Simulation summary

DFT-PBEsol run on Sr2Y2AgAuSe6 (Amm2) finished: mean electronic dielectric constant ε∞ = 8.286, static refractive index n(0) averaged over directions = 2.878
AM05 run on AlB3N3As (R3m) finished: mean atomic volume = 8.8 Å³ per atom
WC run on LiScNiSi (F-43m) (remark: doubtful) finished: electron effective mass = 0.92 m₀
DFT (r2SCAN) run on HfZr5C3N3 (P3m1) finished: density = 7.891 g cm⁻³, mean nearest-neighbor separation = 2.288 Å, unit cell dimension a = 3.230 Å, cell length c = 16.60 Å, average of the 6 shortest interatomic distances from the Zr site = 2.323 Å
MGGAC run on Na2SrSiO4 (I-42m) finished: electron effective mass = 0.46 m₀
hybrid DFT (HSE06) run on AlNiCu (P4mm) finished: mean atomic volume = 12.1 Å³ per atom
hybrid DFT (HSE06) run on Hf3Mn2Pd (P4/mmm) finished: wavenumber of the lowest-lying optical phonon at the Brillouin zone centre (negative if imaginary) = 72.92 cm^-1
MACE-MPA-0 (machine-learned potential) run on D1a WNi4 (remark: without LO-TO splitting) finished: highest optical phonon frequency at Γ = 225 cm^-1
SCAN run on La3MnSb (P4mm) finished: density of states within about 0.2 eV of the Fermi energy = 0.648 states/eV per atom
MACE-MPA-0 (machine-learned potential) run on Na2Pd3O4 (Immm), -2% uniaxial strain parallel to [001] finished: mean atomic volume = 12.4 Å³ per atom
optB88-vdW run on TaTiSi2 (Amm2), same cell size and shape as ZrTiSi2 finished: calculated energy band gap = 0.00 eV
MACE-MPA-0 (machine-learned potential) run on LaY3Rh4 (Cm) finished: S-wave velocity of the polycrystalline material = 1.857 km s⁻¹, Debye temperature (elastic) = 221.5 K